r2SCAN molecular dynamics predicts that the recoil ejection of SiH from the surface of Si(110), with one H on each top Si atom (kick 50° from the outward normal at a random open azimuth to the group SiH as a whole, which has 3 Si-Si bonds to the surface and whose Si lies 1.22 Å below the highest atom, 1.25 nm² cell at 0 K, one trajectory after a recoil of 12.64 eV) has a spin magnetic moment within the atom-centered spheres of the SiH at 8.91 fs into the trajectory of 0.00 μB, a spin magnetic moment within the atom-centered spheres of the SiH at 18.6 fs into the trajectory of 0.00 μB, a spin magnetic moment within the atom-centered spheres of the SiH at 28.6 fs into the trajectory of 0.02 μB, a spin magnetic moment within the atom-centered spheres of the SiH at 40.76 fs into the trajectory of 0.00 μB, a spin magnetic moment within the atom-centered spheres of the SiH at 54.9 fs into the trajectory of 0.00 μB and a spin magnetic moment within the atom-centered spheres of the SiH at 70.25 fs into the trajectory of 0.20 μB.